First-principles data

When ZrSiS (P4/nmm, #129) (under biaxial strain of -1% in the (001) plane) is calculated with LDA, the strain-induced change in total energy is 3.539 meV per atom and the average in-plane stress (tensile positive) is -3.301 GPa.